r2SCAN gives sphalerite-structure GaN:(Zn,Ti) with 4.17 at.% Zn and 4.17 at.% Ti relative to all cations (relaxed lattice parameters and positions (zero stress), one Ga44Zn2Ti2N48 SQS, no configurational averaging) (remark: not checked against measurements) a total energy relative to the wurtzite structure of 22.2 meV per formula unit.
r2SCAN+rVV10 predicts that initially bare amorphous Al2O3, after replacing 0.9 O per nm² by 2 F each (1.11 nm² cell) (remark: a rebuilt layer, which a real surface needn't reach; one patch of a glass that a learned potential made; the slab may be too thin) has an average Bader charge, before surface modification, on surface Al atoms that receive 1 added F of 2.58 e, a mean Bader charge of surface Al bonded to 1 added F, after modification of 2.60 e, a mean d(Al–O) of intact back bonds, pre-modification, surface Al receiving 1 added F of 1.844 Å and a final mean length of surviving Al–O back bonds at surface Al coordinated by 1 added F of 1.823 Å.